Al (Fm-3m), Bi on Al's site at the coherent twin boundary on (111), relative to its site in the bulk by r²SCAN (VASP) (remark: not checked against measurements) -> site energy at 0.0 Å from the fault center (hexagonal stacking) -0.139 eV, site energy ΔE in a cubic (ABC) stacking environment, 2.3 Å from the central plane of the planar defect -0.019 eV, site energy ΔE in a cubic (ABC) stacking environment, 4.6 Å from the central plane of the planar defect -0.012 eV, site energy ΔE in a cubic (ABC) stacking environment, 6.9 Å from the central plane of the planar defect -0.006 eV
Si (Fd-3m), N on Si's site at the extrinsic stacking fault on (111), charge +1, relative to its site in the bulk by r²SCAN (VASP) (remark: not checked against measurements) -> site energy ΔE in a cubic (ABC) stacking environment, 1.2 Å from the central plane of the planar defect 0.042 eV, site energy at 2.0 Å from the fault center (hexagonal stacking) 0.030 eV, site energy at 4.3 Å from the fault center (hexagonal stacking) 0.035 eV, site energy ΔE in a cubic (ABC) stacking environment, 5.1 Å from the central plane of the planar defect 0.005 eV, site energy ΔE in a cubic (ABC) stacking environment, 13.8 Å from the central plane of the planar defect 0.001 eV
cubic GaAs (F-43m), As vacancy at the extrinsic stacking fault on (111), charge state +1, relative to its bulk site on the lower-energy side of the polar fault by PBEsol on rescaled r²SCAN geometries (VASP) (remark: not checked against measurements; uncertain by about 0.005 eV from the potential step across the fault) -> E_seg (cubic stacking, 1.2 Å from the fault midplane toward the cation face) -0.034 eV, relative energy of the site in a hexagonally stacked layer 2.0 Å from the fault centre towards the anion-terminated face -0.049 eV
cubic Ge (Fd-3m), Pb on Ge's site at the extrinsic stacking fault on (111), defect charge 0, its bulk site taken as zero by PBEsol on rescaled r²SCAN geometries (VASP) (remark: not checked against measurements) -> site energy ΔE in a cubic (ABC) stacking environment, 1.2 Å from the central plane of the planar defect 0.000 eV, site energy at 2.0 Å from the fault center (hexagonal stacking) -0.040 eV, site energy at 4.5 Å from the fault center (hexagonal stacking) -0.041 eV
cubic GaP (F-43m), Ti on Ga's site at the coherent twin boundary on (111), rotational twin, q = +1, referenced to the corresponding bulk site on the polar fault's low-energy side by HSE06 on r²SCAN geometries (VASP) (remark: not checked against measurements; uncertain by about 0.005 eV from the potential step across the fault) -> relative energy of the site in a hexagonally stacked layer 1.2 Å from the fault centre towards the anion-terminated face -0.043 eV, E_seg (cubic stacking, 2.0 Å from the fault midplane toward the cation face) -0.028 eV
hexagonal SiC (P63mc), As on C's site at the triple Shockley stacking fault (5,3) on (0001), polytype: 4H, Zhdanov order: toward the Si face, charge: +1, reference: same defect at the bulk cubic site on the polar fault's lower-energy side by PBEsol on rescaled r²SCAN geometries (VASP) (remark: not checked against measurements; uncertain by about 0.01 eV from the potential step across the fault) -> E_seg (cubic stacking, 0.9 Å from the fault midplane toward the cation face) 0.236 eV, site energy E_site in cubic (ABC) stacking at a distance of 1.6 Å from the central plane of the fault in the anion-face direction 0.179 eV, site energy E_site in cubic (ABC) stacking at a distance of 4.1 Å from the central plane of the fault in the anion-face direction 0.115 eV
BAs (F-43m), As vacancy at the coherent twin boundary on (111), a rotation twin, charge +1, relative to its site in the bulk on the polar fault's lower-energy side by HSE06 on r²SCAN geometries (VASP) (remark: not checked against measurements; uncertain by about 0.005 eV from the potential step across the fault) -> site energy at 1.1 Å from the fault center toward the cation face (hexagonal stacking) 0.080 eV, site energy E_site in cubic (ABC) stacking at a distance of 1.7 Å from the central plane of the fault in the anion-face direction 0.015 eV, site energy E_site in cubic (ABC) stacking at a distance of 4.5 Å from the central plane of the fault in the anion-face direction 0.005 eV
cubic AlP (F-43m), Si on Al's site at the intrinsic stacking fault on (111), charge state +1, relative to its bulk site on the lower-energy side of the polar fault by r²SCAN (VASP) (remark: not checked against measurements; uncertain by about 0.005 eV from the potential step across the fault) -> site energy at 0.4 Å from the fault center toward the cation face (hexagonal stacking) 0.056 eV, relative energy of the site in a hexagonally stacked layer 2.8 Å from the fault centre towards the anion-terminated face 0.082 eV, E_seg (cubic stacking, 3.6 Å from the fault midplane toward the cation face) 0.010 eV, site energy E_site in cubic (ABC) stacking at a distance of 5.9 Å from the central plane of the fault in the anion-face direction 0.070 eV, E_seg (cubic stacking, 9.9 Å from the fault midplane toward the cation face) 0.000 eV
cubic Au (Fm-3m), Zn on Au's site at the intrinsic stacking fault on (111), bulk site taken as the zero of energy by RPBE on rescaled r²SCAN geometries (VASP) (remark: not checked against measurements) -> site energy at 1.2 Å from the fault center (hexagonal stacking) -0.014 eV, site energy ΔE in a cubic (ABC) stacking environment, 3.6 Å from the central plane of the planar defect -0.006 eV
cubic GaSb (F-43m), interstitial He at the antiphase boundary on (110), q = 0, with respect to the lowest-energy site in the bulk by PBEsol on rescaled r²SCAN geometries (VASP) (remark: not checked against measurements) -> segregation energy at a site with 3 gallium and 1 antimony neighbours, 1.1 Å from the fault centre 0.031 eV, E_seg (3.2 Å from the fault midplane, coordinated by 4 Ga) -0.004 eV
cubic Ag (Fm-3m), Se on Ag's site at the coherent twin boundary on (111), bulk site taken as the zero of energy by PBEsol on rescaled r²SCAN geometries (VASP) (remark: not checked against measurements) -> site energy at 0.0 Å from the fault center (hexagonal stacking) -0.044 eV, site energy ΔE in a cubic (ABC) stacking environment, 2.4 Å from the central plane of the planar defect -0.042 eV
cubic Cu (Fm-3m), solute In on the (100) surface, non-reconstructed (9 -1 1) slab, steps ∥ [011], 11.4 Å terraces, 7.6 Å of step per In atom, E = 0 for In occupying a first-layer Cu lattice site at the terrace center by r²SCAN+rVV10 on rescaled PBEsol geometries (remark: not checked against measurements) -> site energy for substitution of a step-edge Cu atom -0.05 eV, site energy for substitution of a top-layer Cu atom at the foot of the step 0.30 eV, energy of the adatom site at the step, with the extra Cu atom at its bulk chemical potential 0.08 eV, site energy as a terrace adatom (extra Cu atom referenced to the bulk) 0.44 eV
Ru (Fm-3m), Se on Ru's site at the intrinsic stacking fault on (111), relative to its site in the bulk by r²SCAN (VASP) (remark: not checked against measurements; the reference site may not be converged) -> site energy at 1.1 Å from the fault center (hexagonal stacking) 0.675 eV, site energy ΔE in a cubic (ABC) stacking environment, 3.2 Å from the central plane of the planar defect 0.236 eV, site energy ΔE in a cubic (ABC) stacking environment, 5.4 Å from the central plane of the planar defect -0.014 eV, site energy ΔE in a cubic (ABC) stacking environment, 9.8 Å from the central plane of the planar defect -0.043 eV
cubic AlN (F-43m), Ge on Al's site at the intrinsic stacking fault on (111), charge state +1, relative to its bulk site on the lower-energy side of the polar fault by PBEsol on rescaled r²SCAN geometries (VASP) (remark: not checked against measurements; uncertain by about 0.02 eV from the potential step across the fault) -> site energy at 0.3 Å from the fault center toward the cation face (hexagonal stacking) 0.297 eV, relative energy of the site in a hexagonally stacked layer 2.2 Å from the fault centre towards the anion-terminated face 0.462 eV, E_seg (cubic stacking, 2.8 Å from the fault midplane toward the cation face) 0.085 eV
InAs (F-43m), Ca on In's site at the intrinsic stacking fault on (111), charge -1, relative to its site in the bulk on the polar fault's lower-energy side by r²SCAN (VASP) (remark: not checked against measurements; uncertain by about 0.005 eV from the potential step across the fault) -> site energy at 0.4 Å from the fault center toward the cation face (hexagonal stacking) -0.072 eV, relative energy of the site in a hexagonally stacked layer 3.1 Å from the fault centre towards the anion-terminated face -0.045 eV, E_seg (cubic stacking, 4.0 Å from the fault midplane toward the cation face) -0.016 eV, E_seg (cubic stacking, 11.1 Å from the fault midplane toward the cation face) 0.028 eV